First-principles data

According to rev-vdW-DF2//r²SCAN+rVV10, the reaction Al* + 3 F* + 3 iPrOH(g) → Al vacancy + Al(OiPr)3(g) + 3 HF(g) at a top Al atom (originally bonded to 6 F) on α-AlF₃(011̄2) at its sixfold-coordinated site (cell area 1.92 nm²) (remark: r2SCAN+rVV10 missed its lab check on which materials etch) has an overall reaction energy per atom removed of 6.24 eV.
According to r²SCAN+rVV10, the reaction Y* + 3 F* + 2 SiBr4(g) → Y vacancy + YFBr2(g) + 2 SiFBr3(g) at a top Y atom (originally bonded to 8 F) on YF₃(010) facet (cell area 1.66 nm²) (remark: this method missed its lab check on which materials etch) has an overall reaction energy per atom removed of 5.40 eV.
At the RPBE//r²SCAN+rVV10 level, the reaction Mg* + 2 F* + 2 CF3COOH(g) → Mg vacancy + Mg(CF3COO)2(g) + 2 HF(g) at a top Mg atom (originally bonded to 5 F) on MgF2(110) (1.58 nm² cell) (remark: r2SCAN+rVV10 missed its lab check on which materials etch) shows an overall reaction energy per atom removed of 3.69 eV.
At the r²SCAN+rVV10 level, the reaction Hf* + 4 F* + 3 H2(g) → Hf vacancy + HfH3F(g) + 3 HF(g) at a top Hf atom (originally bonded to 6 F; already out on the surface, 6.3 Å from its lattice site) on fluorinated (1̄11) facet of m-HfO₂ carrying 18.3 F per square nanometre (1.31 nm² supercell with the surface rebuilt) (remark: this method missed its lab check on which materials etch; the surface has many rebuilt forms, and lower ones may exist; the surface is metastable, as it has a lower form) shows an overall reaction energy per atom removed of 9.59 eV.
According to ωB97M-V//r²SCAN+rVV10, the reaction Ni* + 2 F* + HI(g) → Ni vacancy + NiFI(g) + HF(g) at a top Ni atom (originally bonded to 5 F) on NiF₂(110) facet (cell area 1.20 nm²) (remark: r2SCAN+rVV10 missed its lab check on which materials etch) has an overall reaction energy per atom removed of 4.92 eV.
According to HSE06-D3(BJ)//r²SCAN+rVV10, the etch reaction InF3(s) + Htfac(g) → InF2(tfac)(g) + HF(g) (tfac = trifluoroacetylacetonate) of InF₃ (bulk) (R-3c) (remark: only r2SCAN+rVV10 has a lab check's verdict) has an overall reaction energy per atom removed of 2.49 eV.
At the r²SCAN+rVV10 level, the etch reaction MgO(s) + 2 HCl(g) + 2 N2H4(g) → MgCl2(N2H4)2(g) + H2O(g) of MgO (bulk) (Fm-3m) shows an overall reaction energy per atom removed of -1.27 eV.
At the r²SCAN+rVV10 level, the reaction Sr* + 2 F* + CO(g) → Sr vacancy + SrF2(CO)(g) at a top Sr atom (originally bonded to 7 F) on SrF₂(111) facet (cell area 1.29 nm²) (remark: not checked against measurements) shows an overall reaction energy per atom removed of 6.44 eV.